{"compound": "AuBGeS4", "space_group": "I-4", "system": "cell parameters taken from AgBGeS4", "method": "MS0", "remark": "doubtful", "conduction-band effective mass [m₀]": 0.20}